First-principles data

Crystal  Symmetry  Case  experiment  Functional  Remark  Result
FeRu2In  R-3m, #166  -  -  r²SCAN  -  transverse elastic wave velocity in the polycrystal 2.836 km/s; Debye temperature ΘD from the average sound velocity 385.1 K
Pt3Ni3Ge2Si  P-62m  -  -  LDA  doubtful: it includes the strain energy of another functional's geometry  heat of formation -0.50 eV/atom
Zr2PdZn  P4/mmm, #123  -  -  N12  -  electronic density of states near the Fermi level (within about 0.2 eV) 0.865 states/eV per atom; Fermi-surface average of vF 3.095 10⁵ m/s
Pb5S4Se  C2/m, #12  -  -  PBEsol  without LO-TO splitting  maximum zone-center phonon frequency (no LO-TO splitting) 216 cm⁻¹
K3AgO2  Ibam, #72  -  -  LDA  -  heat of formation -1.25 eV/atom
CuGeF6  P-1  -  -  PBEsol+DMFT  -  maximum long-time d-shell magnetic moment in the paramagnetic phase 0.972 μ_B; maximum short-time (τ = 0) d-shell moment 0.988 μ_B
Sn3BiSbSe6  P312  -  -  r²SCAN  -  electronic density of states near the Fermi level (within about 0.4 eV) 0.122 states/eV per atom; highest phonon frequency at q = 0 for the cell used in the calculation 164.3 cm⁻¹
HfW2TiO8  Imm2, #44  -  -  SevenNet-0 (machine-learned potential)  -  volume 12.1 Å³/atom
WRuAl  I4mm  -  -  PBEsol  -  intrinsic resistivity at 300 K 14.7 uOhm cm
InGa3AlAs2Sb3  Cm, #8  -  -  PBEsol  -  bulk modulus 55 GPa
MgNbCu4  F-43m, #216  -  -  optPBE-vdW  -  electronic density of states near the Fermi level (within about 0.2 eV) 0.877 states/eV per atom; GH 52.16 GPa; Hill Young's modulus EH 137.2 GPa; C11 175.5 GPa; C12 97.23 GPa; C44 63.24 GPa
LiY2Ag  P4/mmm  -  -  r²SCAN  -  density ρ 4.892 g/cc; mean NN distance 3.160 Å; lattice parameter a 3.685 Å; lattice parameter c 7.315 Å; average distance from the Li site to its 14 nearest neighbors 3.422 Å
2H-WSe2  P63/mmc  +4.5% shear strain between [11-20] and [0001]  unstrained WSe2 (2H, P63/mmc): band gap 1.2 eV (bulk, indirect)  HSE06+D3  -  calculated bandgap 1.52 eV
Sc2AuGa3  P3m1  -  -  LDA  doubtful: it includes the strain energy of another functional's geometry  heat of formation -0.74 eV/atom
In3Ga2Al2As7  R3m, #160  -  -  r²SCAN  -  heat of formation -0.45 eV/atom
Co3ZnAl2  P4/mmm, #123  -  -  r²SCAN  -  electronic density of states near the Fermi level (within about 0.2 eV) 0.308 states/eV per atom
Cd7Se6Te  R3m, #160  -  -  r²SCAN  -  volume 29.7 Å³/atom
Co4HfNbSi4  Cmmm, #65  -  -  PBEsol  -  Debye temperature ΘD from the average sound velocity 541.1 K
Ba2SrZn  P4mm, #99  -  -  HSEsol+SOC  -  electronic density of states near the Fermi level (within about 0.2 eV) 1.036 states/eV per atom; Fermi-surface average of vF 2.950 10⁵ m/s
TiMo3  P4/nmm, #129  -  -  r²SCAN  -  density ρ 8.902 g/cc; mean NN distance 2.694 Å; lattice parameter a 3.142 Å; lattice parameter c 12.69 Å; average distance from the Ti site to its 8 nearest neighbors 2.765 Å
YNiB2  Amm2  -  -  HSE06  -  electronic density of states near the Fermi level (within about 0.2 eV) 0.353 states/eV per atom; Fermi-surface average of vF 3.977 10⁵ m/s; GH 59.04 GPa; Hill Young's modulus EH 154.6 GPa; polycrystalline Poisson's ratio ν (Hill average) 0.309; longitudinal sound speed in the polycrystalline material 6.421 km/s
MgTaCu2  Pmmm, #47  -  -  vdW-DF-C09  -  calculated bandgap 0.00 eV
LiZn2ScO4  I-42m, #121  -  -  rigid-ion Morse (force field)  -  C44 49.17 GPa; polycrystalline Poisson's ratio ν (Hill average) 0.400
V2PtC  R3m, #160  -  -  HSE06  without LO-TO splitting  maximum zone-center phonon frequency (no LO-TO splitting) 733 cm⁻¹